We ran r2SCAN meta-GGA on Ca2YMgSe4 (P2/m) and found that its volume is 24.1 Å³/atom.